Simulation summary

formula & system & functional & remark & change in transition-state energy from the clean surface, with both energies relative to the gas [eV] \\
\hline
reaction Ru(C2H5)Cp(CO)2* → Ru(C2H4)Cp(CO)2* + H* on Ru(10-15) precovered with 11.8 H per nm² & lateral cell area: 1.69 nm² & RPBE//rev-vdW-DF2 & the barrier may be too high, as the path starts above the reactants' lowest state; it binds differently on the clean surface & 1.64 \\